Computed values

| Compound | Method | Remark | log10 of the upper limit to the rate constant in s⁻¹ at 300 °C in 100 Pa of N2 |
|---|---|---|---|
| the gas-phase reaction CH3C(CH3)2CH3 → CH3C(CH2)(CH3)CH3 + H | a collision-limit estimate on ωB97M(2)//PBE0-D3(BJ) with Lindemann falloff | not checked against measurements | -20.8 |
| gas-phase reaction Si2H6 → 2 SiH3 | a collision-limit estimate on CCSD(T)//PBE0-D3(BJ) with Lindemann falloff | not checked against measurements | -11.2 |
| gas-phase reaction Al(C2H5)2(EtCp) → Al(C2H5)(EtCp) + C2H5 | a collision-limit estimate on PBE0-D3(BJ) with Lindemann falloff | not checked against measurements | -5.6 |
| gas-phase reaction CoO → Co + O | a collision-limit estimate on PBE0-D3(BJ) with Lindemann falloff | not checked against measurements | -25.5 |
| gas-phase reaction Al(N(CH3)2)2Cl → Al(N(CH3)2)Cl + N(CH3)2 | a collision-limit estimate on PBE0-D3(BJ) with Lindemann falloff | not checked against measurements | -12.7 |
| gas-phase reaction cyclo[C(CH2CH3)(SiI3)CHCHCHCH] → cyclo[C(CH2CH3)(SiI2)CHCHCHCH] + I | a collision-limit estimate on ωB97M(2)//PBE0-D3(BJ) with Lindemann falloff | not checked against measurements | -9.6 |
| gas-phase reaction Al(CH3)2Br → Al(CH3)2 + Br | a collision-limit estimate on r²SCAN-D4//PBE0-D3(BJ) with Lindemann falloff | not checked against measurements | -23.6 |
| gas-phase reaction ZrF4 → ZrF3 + F | a collision-limit estimate on ωB97M-V//PBE0-D3(BJ) with Lindemann falloff | not checked against measurements | -41.9 |